Calculated properties

Calculations on Al3NiPt2 (space group #115) with PBEsol yield a density of states N(E) averaged over approximately EF ± 0.2 eV of 0.500 states/eV per atom. Calculations on NiMo2 (space group #140) (+1.6% isotropic strain within the (001) plane) with SOGGA yield a density of states N(E) averaged over approximately EF ± 0.2 eV of 1.068 states/eV per atom, a strain energy Es of 9.049 meV per atom and an average of the two in-plane principal stresses (tension taken as positive) of 6.778 GPa.